DFT results

At the GGA-PBE level, Sn3Sb (tin antimonide) (#47) shows a DOS within ~0.2 eV of EF of 0.542 states/eV per atom. According to r2SCAN+D3(BJ), Pb2CdSeTe2 (#156) (under an applied pressure of 3 GPa) has an elastic modulus C33 of 86.88 GPa, an elastic modulus C44 of 36.26 GPa, a Poisson's ratio νH in the Hill approximation of 0.333, a polycrystalline longitudinal sound velocity of 3.447 km s⁻¹, a polycrystalline transverse sound velocity of 1.725 km s⁻¹ and a Debye temperature derived from elastic moduli of 188.6 K. According to DFT-LDA, ordered In1.5Ga0.5O3 (#146) has an electron effective mass of 0.18 m_0. According to GGA-PBE, RbF (P63/mmc) has a calculated direct gap Eg,dir of 4.844 eV. In the lab, RbF (rock salt, Fm-3m) shows a band gap of 10.3 eV (mostly low-temperature values). According to PBE+D3(BJ), SrAl3Ga intermetallic (#67) (remark: doubtful: it includes the strain energy of another functional's geometry) has an energy relative to the I-4m2 ordering of -3.149 meV per atom. According to GGA-PBE, Sr2HfTiO6 (strontium hafnium titanium oxide) (#127) (remark: doubtful) has an electron effective mass of 0.66 m_0. At the revPBE level, Au4PbSnP4 (Amm2) shows a DOS at the Fermi level of 0.344 states/eV per atom. According to GGA-PBE, a two-dimensional crystal of ordered GaSe0.5S0.5 (in-plane εxx = εyy = +1%) has an electron effective mass of 0.19 m_0. At the GGA-PBEsol level, a two-dimensional crystal of ZrPtSe3Te (in-plane εxx = εyy = -1%) (remark: doubtful) shows an electron work function of 4.53 eV. According to TPSS, TaTi3Si4 (Pmmm) has a DOS within ~0.2 eV of EF of 0.588 states/eV per atom. According to r2SCAN+rVV10, tetragonal perovskite barium metatitanate has a formation energy of -3.49 eV per atom. In the lab, it shows a formation enthalpy of -1647 kJ/mol (298 K). At the MEAM (force field) level, MnFeCo2Ni4 intermetallic (#12) (-3.6% axial strain along [001] at fixed cross-section) shows an E_strain of 15.88 meV per atom and a σ (uniaxial, tension positive) of -13.34 GPa. At the PET-OMAD-S (machine-learned potential) level, Al4Bi2AsSb (#111) (remark: without LO-TO splitting) shows a highest-frequency Γ mode without LO–TO splitting of 327 cm⁻¹. At the rev-vdW-DF2 level, W4S7Se (P3m1) (-3% uniaxial strain along [11-20]) shows an average volume per atom of 17.9 Å³/atom. At the DFT-LDA level, InNi3 intermetallic (#47) shows an average volume per atom of 12.2 Å³/atom. According to GGA-PBEsol, BaMgSe2O7 (#40) (fixed BaMgTe2O7 cell) has a calculated direct gap Eg,dir of 0.302 eV. At the r2SCAN+D3(BJ) level, TiWO5 (titanium tungsten oxide) (#107) shows a calculated band gap of 1.09 eV. According to TPSS, Sr2TiSnO6 (strontium titanium tin oxide) (#123) has a calculated direct gap Eg,dir of 2.475 eV. According to PBE+D3(BJ), rock-salt silver monochloride has a calculated direct gap Eg,dir of 3.053 eV. Experimentally, it has a smallest direct gap of 5.15 eV (single crystal, direct transition at zone centre). According to PBE+U, Cs2V2Al2O7 (Cm) has a magnetization M of 0.00 μB per atom. According to GFN1-xTB (tight binding), ordered Ga0.75Al0.25N (#156) (under an applied pressure of 10 GPa) has an average volume per atom of 11.8 Å³/atom. According to r2SCAN meta-GGA, NaAuBr2 (sodium gold bromide) (#166) (remark: doubtful) has a direction-averaged hole mass mh (harmonic mean) of 1.069 m_0. At the HSE06 hybrid DFT level, Ge2CO6 (#21) (fixed Si2CO6 cell) shows a calculated direct gap Eg,dir of 6.020 eV. According to GGA-PBEsol, ScInGaN3 (scandium indium gallium nitride) (#12) has a calculated band gap of 1.67 eV.